Computed values

crystal; space group; case; theory; NQCC of ¹¹⁵In [MHz]; local spin population from Voronoi analysis [electrons]
bixbyite indium sesquioxide; Ia-3, #206; N–Mg complex (N_O–Mg_In), charge +2, spin 1, on the In site with 6 O at a mean 2.19 Å, about C1 symmetry, nucleus: In with 5 O at 2.10 to 2.18 Å and 1 N at 2.51 Å, 2.51 Å from the atom with the most spin; r2SCAN on HSE06 geometries; 187; 0.018